| compound | symmetry | theory | remark | mixing enthalpy with respect to I4/mmm Y2BiO2 and I4/mmm Y2AsO2 [meV atom⁻¹] |
|---|---|---|---|---|
| Y4BiAsO4 | Cmmm, orthorhombic | HSE06 | doubtful: the cell and its end members may not have kept one structure | 10.56 |